Computed values

HSE06 run on LiInSeS (space group Pmm2) finished: magnetic moment = 0.00 μ_B/atom
vdW-DF3-opt2 run on RbRhAs (space group P4/nmm) finished: magnetic moment = 0.00 μ_B/atom
r2SCAN+rVV10 run on PrRhTl4Pb (space group P4/mmm) finished: mass density = 11.75 g/cm3, formation energy ΔEcp relative to the most competing phases = 33 meV per atom, density of states at the Fermi energy = 0.51 per eV per atom
r2SCAN+rVV10 run on Cs2Hg3Ge2S8 (space group P-1) finished: electron band mass = 0.36 m_0
phonons alone in PBEsol, at 300 K run on KYGe4 (space group P-3m1) finished: electron mean free path λ (300 K) = 15.9 nm
r²SCAN run on TlTa2Se4 (space group Imm2) finished: ħω_p (minimum over directions) = 0.40 eV, maximum directional plasma frequency ωp,max = 2.72 eV, RMS Fermi velocity vF,rms = 3.44 10⁵ m/s, ρ0λ = 37.8 10⁻¹⁶ Ω m², ρλ along the best axis = 23.1 10⁻¹⁶ Ω m², current spin polarization P (majority minus minority) = 0.0 %
r²SCAN run on RbAgF3 (space group I4/mcm) finished: magnetic moment = 0.00 μ_B/atom
r²SCAN run on ThWO4(TeO3) (space group P2_1/c) finished: calculated E_gap = 3.74 eV